Calculated properties

Within r2SCAN+D4, the (112̄0) face of ordered Ga₀.₇₅Al₀.₂₅P₀.₂₅As₀.₇₅ [P3m1, trigonal] (slab thickness = 5.9 Å) is found to have an ionization energy of 5.67 eV.